When the reaction LaCp3 → C15H14La* + H* (by C-H scission, on the surface's metal atoms; LaCp3 = tris(cyclopentadienyl)lanthanum) on bare TiN(100) (1.16 nm² cell) is calculated with optB88-vdW//r²SCAN+rVV10 (remark: r2SCAN+rVV10 missed its lab check on barriers), the reaction barrier from the adsorbed state is 1.21 eV and the transition-state energy relative to the separated reactants is -0.09 eV.